Calculated properties

Compound	System	Theory	Remark	Energy change on moving the solute from a substitutional site in bulk Cu to the most stable segregation site [eV]
zirconium at the Σ3 (111)[1-10] symmetric tilt grain boundary in fcc copper	solute concentration at the boundary of 1 atom/0.66 nm²	r2SCAN	this method missed its lab check	0.05